First-principles data

## TlGaF6 (R-3)
DFT-r2SCAN results
electron DOS mass: 0.58 m_0
electron effective mass in the lightest direction: 0.55 m_0
largest principal value of the conduction-band effective mass tensor: 0.61 m_0
CB to CB+1 separation ΔE at the CBM k-point: 5.00 eV
hole DOS mass: 10.75 m_0
hole effective mass in the lightest direction: 4.24 m_0

## HgCd2F6 (Immm)
r2SCAN+rVV10 results
electron DOS mass: 0.39 m_0
electron effective mass in the lightest direction: 0.39 m_0
largest principal value of the conduction-band effective mass tensor: 0.40 m_0
CB to CB+1 separation ΔE at the CBM k-point: 4.28 eV
hole DOS mass: 8.74 m_0
hole effective mass in the lightest direction: 2.68 m_0

## CsIF6 (R-3)
DFT-r2SCAN results
electron DOS mass: 7.78 m_0
electron effective mass in the lightest direction: 3.93 m_0
largest principal value of the conduction-band effective mass tensor: 4.26 m_0
CB to CB+1 separation ΔE at the CBM k-point: 0.19 eV
hole DOS mass: 26.18 m_0
hole effective mass in the lightest direction: 17.93 m_0

## ThPbSi2O8 (I-4m2)
r2SCAN+rVV10 results
electron DOS mass: 0.38 m_0
electron effective mass in the lightest direction: 0.36 m_0
largest principal value of the conduction-band effective mass tensor: 0.49 m_0
CB to CB+1 separation ΔE at the CBM k-point: 5.00 eV
hole DOS mass: 6.08 m_0
hole effective mass in the lightest direction: 1.49 m_0

## InNaGeO4 (Pnma)
r2SCAN+rVV10 results
electron DOS mass: 0.32 m_0
electron effective mass in the lightest direction: 0.30 m_0
largest principal value of the conduction-band effective mass tensor: 0.34 m_0
CB to CB+1 separation ΔE at the CBM k-point: 2.07 eV
hole DOS mass: 9.23 m_0
hole effective mass in the lightest direction: 1.39 m_0

## TlSbF8 (Cmmm)
DFT-r2SCAN results
electron DOS mass: 0.77 m_0
electron effective mass in the lightest direction: 0.77 m_0
largest principal value of the conduction-band effective mass tensor: 0.79 m_0
CB to CB+1 separation ΔE at the CBM k-point: 3.31 eV
hole DOS mass: 8.11 m_0
hole effective mass in the lightest direction: 2.26 m_0

## SnInF3 (R-3)
DFT-r2SCAN results
electron DOS mass: 2.05 m_0
electron effective mass in the lightest direction: 0.93 m_0
largest principal value of the conduction-band effective mass tensor: 0.96 m_0
CB to CB+1 separation ΔE at the CBM k-point: 0.81 eV
hole DOS mass: 4.91 m_0
hole effective mass in the lightest direction: 2.44 m_0